Cu4Al3 [Pm], (010) surface; r2SCAN (remark: on the CuAl side of (010), next to Al); Ea(N2(g) dissociative adsorption, r2SCAN): 0.63 eV
PdGeS3 [C2/m]; DD-r2SCANH with spin-orbit coupling; DD-r2SCANH minimum direct gap minus fundamental gap: 0.33 eV
Y6N5 [C2/m]; r2SCAN; H adsorption energy (r2SCAN): -0.94 eV; N adsorption energy (r2SCAN): -3.58 eV; hydrogen adsorption energy minus nitrogen adsorption energy with the r2SCAN meta-GGA functional: 2.636 eV
MoIn2O6 [P321]; r2SCAN; enthalpy of formation: -1.9 eV/atom